* A15 niobium-three-tin [Pm-3n], Au on the Sn site, 1 in 8: SCAN+rVV10 (remark: doubtful: it includes the strain energy of another functional's geometry) substitution energy 0.34 eV
* YRhAl4Ge2 [R-3m]: rev-vdW-DF2 density of states N(E) averaged over approximately E_F ± 0.4 eV 0.271 states/eV per atom